| compound | space group | functional | bulk modulus [GPa] |
|---|---|---|---|
| TiCu2Ga | P4/mmm | PBEsol | 141 |